Computed values

DFT (PBEsol) gives In2Ga5P3As4 (space group R3m) an energy of formation of -0.29 eV/atom.
HSE06 hybrid DFT predicts that Ga3AlAsSb3 (space group Pmm2) (+1.2% biaxial strain in the (100) plane) has a theoretical smallest direct gap of 0.728 eV, an energy relative to the unstrained cell of 3.301 meV/atom and a mean in-plane stress, positive in tension of 1.484 GPa.
r2SCAN meta-GGA gives tau-MnAl (remark: without LO-TO splitting) a top optical phonon of 330 cm-1.
MACE-MPA-0 (machine-learned potential) gives Na2SrMgBi2 (space group P-4m2) a volume of 34.4 Å³/atom.
MACE-MPA-0 (machine-learned potential) gives Pt5Zn (space group Cmmm) a bulk modulus of 225 GPa.
rSCAN gives PtAg2 (space group Cmcm) (remark: doubtful: it includes the strain energy of another functional's geometry) an energy of formation of 0.00 eV/atom.
DFT-LDA gives Ga2AlP2As (space group I-4m2) (-1.5% biaxial strain in the (001) plane) a theoretical band gap of 1.18 eV.
r2SCAN meta-GGA predicts that HfV2C2 (space group R-3m) (remark: without LO-TO splitting) has a top optical phonon of 625 cm-1.
mBEEF predicts that BaCaLa2Rh (space group P4/mmm) has a density of states within about 0.2 eV of the Fermi level of 0.901 states/eV per atom.
GAM gives PdTeIBr (space group P21/m) (remark: doubtful: it includes the strain energy of another functional's geometry) an energy of formation of -0.26 eV/atom.
PET-OMAD-S+D3(BJ) (machine-learned potential) predicts that Be2Hg4TeSe5 (space group Cm) (-4.5% biaxial strain in the (001) plane) has an energy relative to the unstrained cell of 33.34 meV/atom and a mean in-plane stress, positive in tension of -4.886 GPa.
DFT (PBEsol) gives BaCd2C3N6 (space group C2/m) (remark: doubtful) a mean electron mass of 0.71 m_e.
r2SCAN+D3(BJ) gives ZrP2O6F2 (space group P-3m1) (+1% biaxial strain in the (0001) plane) (remark: doubtful) a lattice constant c of 5.683 Å and a strain normal to the (0001) plane of -2.170 %.
r2SCAN meta-GGA gives SnSi6C7 (space group I-4m2) a lattice constant a of 3.144 Å, a lattice constant c of 31.30 Å, a density of 3.986 g/cm³ and a mean distance to the nearest neighbour of 1.913 Å.
r2SCAN meta-GGA gives GaAlNP (space group Pmn21) an energy of formation of -0.55 eV/atom.
HSE06 hybrid DFT predicts that PoO2 (space group Fm-3m) has a lowest optical phonon at the zone centre (negative if imaginary) of 23.24 cm⁻¹.
HSE06 hybrid DFT predicts that Ag3NbSeTe3 (space group R3m) has a theoretical band gap of 1.63 eV.
r2SCAN meta-GGA predicts that In3GaAl2Sb6 (space group P-4m2) has a lowest optical phonon at the zone centre (negative if imaginary) of 35.66 cm⁻¹, a mean lattice thermal conductivity at 300 K of 14.46 W/(m K), a lattice thermal conductivity across the c axis at 300 K of 16.35 W/(m K), a lattice thermal conductivity along the c axis at 300 K of 10.69 W/(m K) and a mean lattice thermal conductivity at 300 K with a single isotope of each element of 14.58 W/(m K).
HISS gives MgCu2GeTe4 (space group I-42m) (at 4 GPa) a theoretical smallest direct gap of 1.571 eV.
r2SCAN-L gives YPt2Sn (space group Fm-3m) a theoretical band gap of 0.00 eV.
MACE-MPA-0+D3(BJ) (machine-learned potential) gives Al4SiGe3P4 (space group Cm) (+2% biaxial strain in the (001) plane) a volume of 21.4 Å³/atom.
DFT (PBEsol) gives RbKAgRhH6 (space group P3m1) (remark: doubtful) a hole mass (harmonic mean over directions) of 1.245 m_e.
HSE06 hybrid DFT predicts that MgScAlHfN4 (space group P2/m) has a volume of 10.4 Å³/atom.
SCAN gives L12 Pt3Ag (space group Pm-3m) (remark: doubtful) a mean Fermi velocity of 4.369 10⁵ m/s.